Relaxed structures from a DFT study of Si on Al's site near the interface of amorphous Al2O3 on amorphous SiO2

They can include metastable forms and reference structures, such as a clean host or a free molecule. Learned potentials proposed many of the starting structures, and made any amorphous part.

A periodic cell (Al103O296Si71, charge -1), relaxed in HSE06:
470
Lattice="11 11 0 -11 11 0 0 0 24.3453" pbc="T T T"
O -1.128 15.005 0
Al 2.51 2.83 0.096
Al -5.581 11.986 0.1
Al 5.27 12.061 0.081
Al 2.355 19.39 0.054
Al 2.34 13.963 0.194
O 2.858 17.359 0.206
O 0.998 1.927 0.294
Si -3.873 7.444 0.276
Si 7.064 7.423 0.256
O -6.85 8.736 0.34
O 3.928 8.894 0.251
Si -2.132 5.166 0.412
O 3.065 6.018 0.351
O 0.828 13.129 0.448
O -6.861 13.145 0.451
O 3.981 13.212 0.489
Si -2.193 16.108 0.453
O -8.696 10.29 0.605
Al 5.972 15.841 0.595
Al -5.151 15.864 0.632
O 2.385 10.726 0.737
Al -0.494 2.817 0.834
Al -10.205 11.213 0.754
Al 0.677 11.414 1.005
O -3.38 4.365 1.137
O -4.94 6.568 1.191
O 5.97 6.589 1.175
Al -1.124 7.744 1.231
O -2.876 8.329 1.245
O 8.066 8.3 1.242
O 9.438 12.54 1.193
Si -0.926 13.708 1.18
O -3.502 15.442 1.173
Al -1.179 18.735 1.209
O -0.999 11.972 1.371
O 1.806 8.157 1.519
O -1.486 6.041 1.646
Al -7.209 10.066 1.574
Al 3.797 10.109 1.614
O -1.46 17.009 1.629
O -5.858 11.197 1.715
O 5.135 11.257 1.709
O 1.861 18.988 1.711
O 2.585 3.48 1.756
O 2.617 14.762 1.804
Al 2.372 6.48 1.85
Al 2.374 17.302 1.95
O -5.668 15.12 2.118
O 5.419 15.106 2.074
Al -6.844 13.869 2.161
Al 4.139 13.957 2.155
O -0.102 3.545 2.396
O -0.078 14.556 2.412
O -10.415 10.88 2.518
Al -2.446 12.435 2.482
O -0.458 8.488 2.614
Al 8.493 12.286 2.579
O -0.496 19.518 2.571
O 0.736 10.808 2.719
O -3.476 10.923 2.721
O 1.192 5.569 2.811
Al 7.411 9.115 2.815
Al -3.546 9.172 2.817
O 7.481 10.858 2.777
Al -5.558 6.82 2.926
Al 5.383 6.827 2.923
Al 1.289 9.156 2.921
Al 1.241 20.204 2.853
Al -3.888 4.126 2.996
Al -0.678 5.157 2.968
O -5.139 8.491 2.953
O 5.81 8.496 2.953
Al -3.906 15.114 3
Al -0.715 16.156 3.011
O 1.17 16.547 2.986
Al 1.52 3.705 3.142
O 7.073 13.29 3.107
O 3.621 6.569 3.198
O 3.129 9.79 3.197
O -7.941 9.905 3.16
Al 5.909 11.885 3.245
O -3.987 13.306 3.188
Al 1.508 14.706 3.233
O 3.691 17.46 3.186
Al -5.046 11.86 3.253
O -6.644 12.932 3.629
O 4.38 13.003 3.619
O -2.259 4.405 3.678
O -2.284 15.434 3.719
Al 0.293 0.892 3.934
O -4.659 5.623 3.924
O -4.678 16.654 3.917
O 1.598 2.035 3.951
Al 0.29 11.874 4.009
O -1.428 12.363 4.016
O 9.574 12.367 3.987
O 1.608 13.036 3.961
O -2.588 8.441 4.084
O 8.389 8.43 4.085
O -0.807 6.253 4.323
Al -0.8 7.986 4.34
O -0.851 17.294 4.332
Al -0.816 19.018 4.317
O 2.744 4.109 4.396
O 0.983 8.525 4.547
O 2.765 15.091 4.459
O 0.956 19.586 4.502
Al 3.025 5.79 4.75
Al -7.142 10.337 4.661
Al 3.866 10.286 4.696
O -5.439 10.838 4.678
O 5.54 10.867 4.685
Al 3.036 16.777 4.773
Al -7.88 13.364 4.971
Al 3.139 13.35 4.996
Al -1.864 5.184 5.335
Al -1.62 2.386 5.422
O -0.184 3.36 5.424
Al -1.627 13.411 5.411
O -0.176 14.384 5.407
Al -1.884 16.216 5.357
O -10.774 10.91 5.467
O 0.233 10.891 5.53
O -7.444 8.842 5.593
O 2.98 11.535 5.605
O -8.022 11.553 5.605
O 3.556 8.825 5.661
Al -4.798 16.963 5.742
O 4.389 5.726 5.81
Al -4.784 5.953 5.753
Al -3.108 8.227 5.782
Al 7.876 8.236 5.788
O 4.397 16.741 5.834
Al 1.873 19.365 5.943
O -3.008 6.394 5.971
Al 1.877 8.336 6.001
O -3.018 17.416 6.006
O -2.659 3.659 6.06
O 1.991 6.595 6.125
O -3.028 10.052 6.123
O 7.962 10.056 6.115
O -2.636 14.682 6.098
O 1.992 17.625 6.106
O -4.894 7.746 6.152
O 6.093 7.752 6.162
O -1.177 8.324 6.194
Al -4.498 11.05 6.224
Al 6.494 11.05 6.227
O -1.176 19.367 6.189
Al 9.68 10.439 6.448
Al -1.328 10.48 6.455
Al -9.421 11.17 6.583
Al 1.599 11.154 6.621
O 6.543 12.681 6.628
O -0.718 5.497 6.736
O 9.479 12.247 6.749
O -4.448 12.676 6.651
O -7.502 13.993 6.673
O 3.513 13.975 6.699
O -0.712 16.521 6.737
O -1.515 12.281 6.757
Al -6.274 8.548 6.862
Al 4.734 8.544 6.916
Al -0.048 3.944 7.037
Al -0.052 14.958 7.028
O -4.919 15.614 7.01
O 6.08 15.612 7.025
Al 4.324 4.568 7.248
Al -3.908 14.191 7.164
Al 7.087 14.186 7.16
O -9.318 9.529 7.341
O -5.404 10.01 7.256
O 5.605 10.016 7.28
Al 4.321 15.567 7.268
O 1.692 9.517 7.385
Al -1.183 6.939 7.601
Al -1.188 17.952 7.614
O 1.254 1.47 7.705
O 1.521 4.244 7.693
O 1.265 12.47 7.719
O 1.524 15.255 7.677
Al 1.831 5.952 7.824
Al 1.821 16.969 7.805
Al 2.502 2.826 8.236
O -0.903 10.512 8.193
O 10.11 10.5 8.192
Al -0.505 1.328 8.331
O 3.53 5.887 8.325
Al -0.502 12.341 8.335
Al 2.494 13.833 8.251
O 3.51 16.875 8.334
O -0.894 3.12 8.385
O -0.874 14.137 8.391
O 0.467 6.972 8.456
O -2.229 8.128 8.531
O -7.013 8.753 8.501
O 0.462 17.983 8.461
O -2.233 19.143 8.54
O 4.008 8.768 8.551
O -2.304 5.703 8.735
O -2.287 16.723 8.761
Al -8.578 9.386 9
Al 2.437 9.393 9.034
Al -5.303 9.602 8.987
Al 5.71 9.627 9.018
O -3.649 14.33 8.963
O 7.335 14.307 8.964
O -6.752 14.637 8.968
O 4.231 14.631 8.989
Al -2.075 9.721 9.228
Al 8.933 9.734 9.244
Al -2.047 4.063 9.338
O -3.695 10.374 9.335
Al -2.029 15.075 9.345
Al -3.257 7.006 9.396
O 7.319 10.403 9.356
Al -3.251 18.021 9.422
O -4.79 7.904 9.594
O 6.224 7.932 9.637
O -5.958 11.106 9.713
O 5.055 11.132 9.738
Al 5.809 14.648 9.846
Al -5.178 14.66 9.836
O 1.938 2.732 9.934
O 1.917 13.74 9.947
O -8.585 10.858 9.962
O 2.423 10.869 9.982
Al 3.718 5.344 10.109
Al 3.689 16.329 10.12
O -0.176 1.05 10.179
O 1.762 5.456 10.177
Al 0.684 6.879 10.229
O -0.176 12.047 10.178
O 1.738 16.455 10.198
Al 0.671 17.883 10.238
O 1.894 8.214 10.312
O 1.884 19.218 10.3
O -5.386 16.3 10.395
O 5.594 16.285 10.401
Al -4.348 11.636 10.508
Al 6.663 11.653 10.544
O -1.477 9.878 10.832
O 9.53 9.887 10.85
Al -9.425 12.245 10.799
Al 1.569 12.249 10.813
O -1.279 4.16 10.895
O -2.723 12.221 10.903
O -1.236 15.17 10.897
O 8.286 12.23 10.955
O -3.226 6.732 11.122
O 4.005 6.873 11.112
Al -6.992 10.82 11.098
Al 4.014 10.837 11.119
O -5.089 13.407 11.102
O 5.917 13.415 11.129
O 3.986 17.87 11.095
Al -5.16 6.961 11.181
Al 5.857 6.972 11.225
O -0.68 7.248 11.168
Si -1.36 11.424 11.194
Si 9.653 11.432 11.217
O -3.222 17.754 11.151
O -0.682 18.257 11.198
Al 1.544 3.961 11.274
Al 1.506 14.962 11.288
Si 2.936 7.982 11.616
Si 2.92 18.978 11.608
O 3.34 4.152 11.68
O 3.308 15.146 11.7
O -7.332 9.321 11.873
O 3.689 9.324 11.871
O -5.205 10.914 11.935
O 5.795 10.923 11.963
Si -1.949 7.069 12.122
O -7.916 11.982 12.054
O 3.072 11.982 12.079
O 0.951 2.377 12.181
O 0.928 13.363 12.197
O -3.413 14.975 12.244
Si -1.949 18.078 12.159
O -3.43 3.987 12.31
Si -1.847 4.293 12.4
Si -1.835 15.294 12.393
O 0.926 4.952 12.603
Si -4.563 13.947 12.597
Si 6.418 13.955 12.634
O 0.898 15.942 12.63
O -5.008 7.784 12.719
O -0.842 11.631 12.709
O 10.202 11.64 12.723
O 2.014 7.377 12.772
O 6.008 7.747 12.801
O 1.997 18.364 12.762
O -1.737 5.761 13.04
O -2.434 8.25 13.107
O -1.751 16.753 13.056
O -2.431 19.244 13.166
Si -0.196 2.029 13.311
Si 3.717 4.022 13.274
Si -0.232 13.008 13.311
O -5.683 14.848 13.34
Si 3.684 15.016 13.293
O -1.255 3.209 13.408
O -1.277 14.202 13.411
O 5.284 14.846 13.362
Si -4.913 11.23 13.492
Si 6.069 11.234 13.525
O -4.142 12.671 13.502
O 6.832 12.679 13.541
Si 1.667 5.982 13.56
Si 1.644 16.982 13.571
Si -3.938 8.393 13.74
Si -7.755 12.104 13.684
Si 3.217 12.098 13.711
Si 7.068 8.395 13.815
O 3.095 5.308 14.038
O -7.882 13.686 13.992
O 3.087 13.681 14.019
O -4.125 9.988 14.107
O 6.864 9.998 14.14
O 3.068 16.306 14.057
O -6.347 11.498 14.181
O 4.626 11.49 14.204
O -8.866 11.204 14.418
O 2.102 11.193 14.436
O 0.203 1.784 14.848
O 0.723 6.42 14.77
O 0.7 17.426 14.782
O 0.134 12.732 14.85
O -4.015 7.622 15.156
O 7.019 7.703 15.276
Si -9.911 11.65 15.57
Si 1.03 11.611 15.577
O 0.194 10.364 16.119
O 0.228 21.414 16.099
Si 0.018 6.5 16.197
Si 0.038 17.511 16.231
O -1.154 5.398 16.39
O -0.628 7.964 16.448
O -1.161 16.441 16.453
O -0.538 18.997 16.508
Si -4.128 7.762 16.75
O -9.091 12.286 16.787
O 1.811 12.268 16.799
Si 6.875 7.802 16.876
O -3.877 9.351 17.1
O -5.566 7.206 17.231
Si -0.325 9.33 17.249
O 1.155 6.231 17.295
O 5.413 7.262 17.302
O 7.144 9.371 17.322
O 1.2 17.222 17.297
Si -0.223 20.384 17.259
O -3.17 6.674 17.46
O 8.208 12.132 17.541
O -2.87 12.154 17.576
O -3.182 17.682 17.564
O 1.695 3.683 17.729
Si -2.138 5.465 17.682
O 1.744 14.682 17.712
O -2.783 3.96 17.85
Si -2.13 16.483 17.761
O -7.757 8.225 17.881
O 3.197 8.272 17.934
Si -3.096 10.527 17.943
O -2.783 14.974 17.939
O -1.599 9.943 18.017
Si 1.9 2.148 18.133
O 9.511 9.945 18.059
Si 8.03 10.548 18.06
Si 1.928 13.147 18.12
Si 1.86 5.189 18.282
O 3.418 5.635 18.287
Si -6.741 7.03 18.288
Si 4.21 7.064 18.333
Si 1.91 16.18 18.276
O 3.473 16.604 18.282
O 0.724 9.032 18.423
O 0.879 20.198 18.409
Si 8.045 13.477 18.505
Si -2.9 13.475 18.591
O 3.392 12.903 18.762
O -1.269 5.994 18.947
O -7.684 12.984 18.9
Si -8.644 9.008 18.967
Si 2.205 8.95 19.008
O -1.224 17.008 19.004
O 0.778 1.524 19.149
O 6.556 13.241 19.125
O 0.865 12.621 19.242
O -7.971 10.428 19.252
O 2.67 10.442 19.324
O -3.971 10.611 19.302
O -4.282 13.241 19.429
O 7.393 10.76 19.542
O 1.088 5.206 19.715
O -1.732 13.401 19.727
O 1.162 16.212 19.718
O -1.925 2.413 19.777
O -6.259 7.208 19.841
O 4.685 7.204 19.883
Si 3.431 11.731 19.882
Si -7.588 11.793 19.995
O 4.932 11.317 20.13
Si 6.404 11.931 20.088
Si -4.553 11.829 20.2
Si -0.37 5.688 20.258
O 2.3 8.029 20.333
Si -0.283 16.705 20.29
O 2.381 19.113 20.317
O -6.107 11.701 20.543
Si 0.773 1.32 20.775
Si 0.968 12.362 20.852
O -1.326 4.663 21.055
Si -7.31 7.497 21.054
Si 3.633 7.489 21.102
O -1.182 15.641 21.09
Si -1.391 3.082 21.168
O -8.668 12.078 21.184
O 2.57 12.275 21.168
Si -1.327 14.066 21.163
O -0.1 6.814 21.347
O 10.837 11.144 21.333
O 0.148 2.646 21.429
O 0.294 11.02 21.433
O 0.012 17.822 21.379
O -3.837 11.68 21.61
O 6.658 12.397 21.578
O 0.145 13.532 21.58
O 3.36 17.193 21.926
O 3.374 6.187 21.994
O -6.647 8.602 22.023
O 4.284 8.678 21.975
O -1.093 19.936 22.113
O -1.014 8.996 22.195
O -2.462 13.758 22.262
O -2.313 2.685 22.422
Si 0.021 7.794 22.603
Si 10.011 10.47 22.57
Si 0.021 18.861 22.607
Si -0.575 10.453 22.678
O 8.542 11.103 22.779
Si -3.051 12.362 22.823
Si 7.687 12.471 22.803
O 1.545 8.259 22.878
O 1.525 19.369 22.907
O -1.801 11.384 23.103
O 2.56 3.955 23.172
Si 3.486 5.264 23.324
Si -5.964 9.16 23.344
Si 4.935 9.202 23.329
O -5.932 10.731 23.346
O 5.102 10.775 23.309
O 2.452 15.094 23.27
Si 3.405 16.37 23.317
O -5.953 15.816 23.498
O -4.538 8.414 23.556
O 6.331 8.389 23.582
O 4.94 15.938 23.61
O -3.026 6.25 23.886
O -3.009 17.256 23.908
O -0.519 7.303 24.042
O -0.252 21.474 23.987
O 0.296 10.215 24.055
O -4.007 12.588 24.091
O 6.811 12.783 24.116
O -0.48 18.352 24.054
O -1.038 4.175 24.217
Al 1.979 9.115 24.31
